## monoclinic Sc₆Si₂BC in C2/m
r2SCAN results
⟨d⟩ from the Sc site to its 2 NNs: 2.344 Å